Simulation summary

formula & symmetry & case & theory & result \\
\hline
Dy$_4$NiZn & F-43m & - & r²SCAN & density 8.95 g/cm³; energy above competing phases 2 meV/atom; states at Fermi level 0.77 per eV per atom \\
MnSeO3 & Pnma & - & r²SCAN+U & bulk modulus 88 GPa \\
δ-Ni$_2$Al$_3$ (01-12) & - & no spin & r²SCAN & work function 4.76 eV \\
Hg3Se2S & Cc & - & r²SCAN+rVV10 & bulk modulus 56 GPa \\
LaNbSi3 & P63/mmc & - & r²SCAN & bulk modulus 120 GPa \\
Nb3Co4B7 & Cmcm & - & r²SCAN+rVV10 & density 7.65 g/cm³; energy above competing phases 6 meV/atom; cohesive energy 6.58 eV/atom; states at Fermi level 0.37 per eV per atom \\
LaNiAs2 & P4/nmm & (100) surface, no spin & r²SCAN+rVV10 & work function 3.62 eV \\
Heusler Co$_2$TaAl (331) & - & - & r²SCAN & surface energy 3.02 J/m2 \\
Na$_2$SrSiS$_4$ & I-42m & - & r²SCAN & formation energy -1.49 eV/atom \\
MnCoRhGa & F-43m & - & r²SCAN & computed band gap 0.00 eV \\
BiZnO$_2$Cl & P2$_1$/m & - & HSE06 & computed band gap 4.59 eV \\
ordered PtSe$_{0.25}$S$_{0.75}$ & P-4m2 & - & r²SCAN & bulk modulus 137 GPa \\